Computed values

| Crystal | Case | Functional | Remark | Result |
|---|---|---|---|---|
| interstitial W in amorphous HfAl2O5 | EF halfway between the valence and conduction band edges | DFT-r2SCAN | not checked against measurements; a learned potential made the glass; a higher charge may be more stable | most stable charge state 4 e |
| adsorbed Pt atom on suspended single-layer penta-PdSe2 | - | rev-vdW-DF2 | the same atoms are lower as another defect; such values missed their lab check | transition level above valence band (+1/0) -0.14 eV; transition level below conduction band (+1/0) 1.53 eV; transition level relative to the vacuum level (+1/0) -5.74 eV; transition level above valence band (0/-1) 1.12 eV; transition level below conduction band (0/-1) 0.27 eV; transition level relative to the vacuum level (0/-1) -4.47 eV |
| reaction Al(hfac)(CH3)* → Al(CH3)* + hfac* on Al/Cu-terminated η2-CuAl(001) (axes b < c < a) | hfac: hexafluoroacetylacetonate | RPBE//rev-vdW-DF2 | a lower path, on which other bonds change too, may exist | activation barrier from the adsorbed reactant 1.80 eV |
| SiHCl3* dissociation into SiHCl2* and Cl* on the Si-terminated (112) surface of tetragonal MoSi2 with 14.5 preadsorbed F atoms per nm² | A = 1.24 nm² | harmonic transition-state theory on rev-vdW-DF2 | this method missed its lab check on clean surfaces' barriers; the layer has a lower arrangement that the search missed; the surface itself rearranges; the layer rearranges into a higher form than its reference, and a lower one may exist; may include a further rebuilding of the surface | log10 of the reaction probability per collision from the gas (300 °C, if the layer doesn't block it) -28.9 |
| cleavage of the Si-N bond in Si(NH2)2(OH)-NHSiH3 (a Si3N4 model cluster) by aqueous F⁻ | no added explicit waters, c(etchant) = 1 mol dm⁻³, via an associative pathway | LC-ωPBE-D3(BJ)/SMD//B3LYP-D4 | this method missed its lab check; with so few waters the barrier may be far off; ωB97M-V's Si-N barriers are far below those from measured etch rates | Gibbs energy barrier at 25 °C (largest rise from the reactants or any minimum reached first) 83.2 kJ/mol; log10 of the Eyring rate per bond in s⁻¹ (25 °C, 1 mol/L of etchant) -1.8 |
| 2×1-reconstructed clean Ge(001) | reaction PH3(g) → PH2* + H* (dissociative adsorption; PH2 goes to the B atom and H to the Ge atom) at the two atoms of one dimer (bare Ge and bare B), surface supercell of 2.56 nm² | HSE06-D3(BJ)//r2SCAN+rVV10 | r2SCAN+rVV10 missed its lab check on barriers | activation barrier (from the adsorbed state) 1.01 eV; transition-state energy (relative to the separated reactants) -0.57 eV; reverse barrier 1.10 eV |
| solid Al(C8H7F3NO2)3 (C8H7F3NO2 has SMILES Cc1nc(C=C([O-])C(F)(F)F)oc1C) | molecular crystal, orthorhombic, Pbca, Z = 8 | rev-vdW-DF2 | - | mean Al-O bond length 1.878 Å; mean Al-N bond length 2.034 Å; shortest intermolecular F-C contact 2.99 Å; shortest intermolecular F-H contact 2.45 Å; shortest intermolecular C-H contact 2.77 Å |
| the intermediate in the aqueous cleavage of the Si-O bond of SiH2(GeH3)-OH (a cluster model of SiGe) by water (helped by H3PO4) | 3 further explicit waters, etchant at 1 mol/L, associative path; at this point: adduct | B3LYP-D4/C-PCM | - | Si-O distance (bond to the leaving group) 1.844 Å |
| amorphous Ga-Zn oxide (Ga:Zn = 1:1) | O atom (bonded to 2 Ga and 1 Zn; 2.83 Å from the defect) at an O vacancy holding one H (charge -1; as H on metal; the missing O was bonded to 1 Ga and 2 Zn; nearest metals Zn at 1.5 Å, Zn at 2.1 Å, Ga at 2.7 Å, Ga at 2.9 Å and Ga at 3.4 Å) | DFT-r2SCAN | not checked against measurements; a learned potential made the glass; metals trap two of the electrons; without the cell's charged background, about 0.2 eV higher per unit of positive charge; with the core hole its sign may differ | initial-state O 1s binding-energy shift (relative to its element's mean in the defect-free film) -0.46 eV; initial-state O 1s binding-energy shift (relative to the same atom without the defect) -0.43 eV |
| HfO2 on InGaZn4O7 (both amorphous) | Zn atom (bonded to 3 O at 1.94 to 2.10 Å and 1 Zn at 2.61 Å; 1.7 Å from the defect's centre; 2.6 Å into the amorphous InGaZn4O7 from the interface) at an O vacancy (charge 0; 2.7 Å into the amorphous InGaZn4O7 from the interface) in a stack | r2SCAN ΔSCF on HSE06 geometries | atoms' shifts narrowly missed their lab check; one small model of the interface | core-level Zn 2p binding-energy shift (relative to the mean line inside the amorphous InGaZn4O7 without the defect) -0.07 eV |
| amorphous In-Zn oxide (In:Zn = 2:1) | metal atom (of those within 4 Å) whose 1s level changes most at an O vacancy (charge +2) | HSE06 on r2SCAN geometries | such values missed their lab check, which had only other elements; a learned potential made the glass; some sites aren't minima in HSE06; some sites include a lasting rearrangement of the glass | size of the quadrupole coupling C_Q of ¹¹⁵In (mean over 24 sites where that is In) 265 MHz; size of the quadrupole coupling C_Q of ¹¹⁵In (lowest of 24 sites where that is In) 145 MHz; size of the quadrupole coupling C_Q of ¹¹⁵In (highest of 24 sites where that is In) 443 MHz; scatter (1σ) of the size of the quadrupole coupling C_Q of ¹¹⁵In (over 24 sites where that is In) 75 MHz; size of the quadrupole coupling C_Q of ¹¹⁵In (mean over the 5 sites where it's bonded to 4 O) 250 MHz; size of the quadrupole coupling C_Q of ¹¹⁵In (mean over the 16 sites where it's bonded to 5 O) 280 MHz |
| Si(100)-(2×1), with one H on each dimer atom | etch step I(g) → I (on its neighbour Si and a further Si), with the surface's Si-Si parted (the first reaction of I• near the Si-Si back bond of (*Si)2(*SiH)SiI), 1.18 nm² cell | r2SCAN+rVV10 | not checked against measurements; without the halogen atom's spin-orbit coupling | reaction energy (from the separated reactants to the product) -0.42 eV |
| SiH3SiH2SiH2* → SiH2SiH2* + SiH3* on the Sc/Si-terminated ScSi(010) surface (lattice parameters c < a < b) | - | harmonic transition-state theory on RPBE//rev-vdW-DF2 | an adsorbate has partly split | log10 of the forward rate constant in s⁻¹ (200 °C) 8.5; log10 of the forward rate constant in s⁻¹ (300 °C) 9.2; log10 of the forward rate constant in s⁻¹ (400 °C) 9.7 |
| adsorbed Sb cluster of size n = 5 on Ir(111) | adsorbed without reacting with the surface | RPBE | the same calculation in r2SCAN+rVV10 missed its lab check | energy of the heaped or upright form less the flat-lying form 2.87 eV |
| bare hexagonal La2O3(0001) | reaction La(CH3COO)3* + 3 H* (on O) → La vacancy holding 3 H + La(CH3COO)3(g) at a top La atom (originally bonded to 6 O), 1.20 nm² cell | ωB97M-V//r2SCAN+rVV10 | not checked against measurements; a state may be metastable | desorption energy of the etch product 5.20 eV |
| clean GaSb(110) slab | etch step (*F)2GaF2 → the surface without it + GaF3(g) (GaF3 leaving; once the site has reacted with 3 F2), cell area 1.58 nm² | r2SCAN+rVV10 | other bonds change too; the saddle covers only part of the step | Ga-F distance at the transition state (a bond that the reaction breaks, shorter of two) 1.87 Å; Ga-F distance at the transition state (a bond that the reaction breaks, longer of two) 2.79 Å; lower bound on the transition state's imaginary frequency 85 cm-1 |
| H/Ag(111) with 6.9 H atoms nm⁻² adsorbed on the originally clean surface | reaction H(g) → H(surface), cell area 0.86 nm² | rev-vdW-DF2//r2SCAN+rVV10 | r2SCAN+rVV10 missed its lab check | mean reaction energy (from zero up to this coverage) -2.26 eV |
| interstitial Sb in phosphosilicate glass, one P to every eight Si | q = +1 e, Fermi level in mid-gap, arithmetic mean over the global-minimum sites of the cells | HSE06 on r2SCAN geometries | not checked against measurements; the glass is a bond-switching model | solution energy (against a free Sb atom) 0.07 eV |
| Cl dopant at the O site of amorphous In-Ga-O with cation ratio In:Ga = 3:1 | O site originally coordinated by four In atoms at 2.15, 2.16, 2.17 and 2.21 Å | HSE06 (relaxed in HSE06) | a learned potential made the glass; not checked against measurements; one site in one model; includes a lasting rearrangement of the glass | Fermi level, counted upwards from the conduction band minimum, at which the ion takes two electrons and parts into a neutral O vacancy and a distant ion (charge +1) 1.10 eV |
| Pd diffusion within the Σ5 symmetric tilt grain boundary with (310) boundary plane and [001] tilt axis in fcc Cu | - | DFT-r2SCAN | this method missed its lab check | segregation energy from its most stable site in bulk Cu (negative if bound) -0.47 eV |
| HfO2(-111) (monoclinic, clean surface) | one impact of a neutral 25 eV F atom, target at 0 K, bombarded at normal incidence, line of incidence 0.80 Å from O (1.2 Å below the surface) and 1.59 Å from Hf (1.2 Å below), depth zero at the highest host atom, negative on the vacuum side | r2SCAN molecular dynamics | one trajectory, not a mean | distance from the projectile to its nearest atom (at 22.1 fs) 1.34 Å; distance from the projectile to its nearest atom (at 29.5 fs) 1.83 Å; distance from the projectile to its nearest atom (at 52 fs) 2.28 Å; distance from the projectile to its nearest atom (at 120.3 fs) 1.87 Å; distance from the projectile to its nearest atom (at 194.5 fs) 2.10 Å; distance from the projectile to its nearest atom (at 276.8 fs) 2.13 Å |
| amorphous Al2O3 on β-Ga2O3(-201) | O atom (bonded to 1 H at 0.97 Å and 3 Ga at 2.04 to 2.17 Å; bonded to the added H; 0.7 Å into the β-Ga2O3 from the interface) at interstitial H (charge +1; 0.1 Å into the amorphous Al2O3 from the interface) in a stack | PBEsol ΔSCF on HSE06 geometries | atoms' shifts narrowly missed their lab check; one small model of the interface; the glass has partly ordered | core-level O 1s binding-energy shift (relative to the mean line inside the β-Ga2O3 without the defect) 2.18 eV; initial-state part of the O 1s shift (relative to the mean line inside the β-Ga2O3 without the defect) 1.64 eV; final-state (screening) part of the O 1s shift (relative to the mean line inside the β-Ga2O3 without the defect) 0.54 eV |
| bixbyite indium oxide | Au at the In position, at the In site with 6 O neighbors (average distance 2.18 Å), spin moment 0 μB in the +2 charge state and 1 μB in the +1 charge state | DFT-HSE06 | one charge is never the lowest (negative U); the carrier changes its orbital on the way; such barriers missed their lab check, and real ones can be far lower | Marcus capture barrier (electron capture at charge +2) 0.00 eV |
| Hf0.5Zr0.5O2 in the polar orthorhombic Pca2_1 phase | uniform switching with polar-spacer interchange, (101) film, ε_biax = +1%, one quasirandom Hf16Zr16O64 cell | DFT-r2SCAN | the same calculation in r2SCAN+rVV10 missed its lab check; another path to the same state is lower; real films switch at far lower fields | intrinsic coercive field from the path's steepest slope (forward) 13.9 MV/cm; intrinsic coercive field from the path's steepest slope (backward) 13.5 MV/cm |